formula  symmetry  system  functional  adsorption height of F relative to the highest film atom [Å]  shortest F(ads)–Ta interatomic distance [Å]
TaN  P-6m2, no. 187  freestanding (0001) thin film (t = 1.3 nm), 9 atomic layers, both faces Ta-terminated, with 6.7 F atoms/nm² adsorbed in an ordered layer on the top face  r²SCAN  1.36  2.19